At the PBEsol level, YCo2P2 in I4/mmm shows a cell volume per atom of 13.4 Å³ per atom.